zinc-blende GaP (space group F-43m), N on P's site next to S on P's site / HSE06 (remark: the host may rearrange around N_P–S_P(-1)) / metastable acceptor ionization energy (-/0) 1.82 eV / metastable (-/0) charge transition level below the CBM 0.42 eV
CoBO3 (space group R-3c), interstitial H / r2SCAN with HSE06 band edges / unpaired electron number in the q = +1 state 0.00 / unpaired electron number in the q = 0 state 1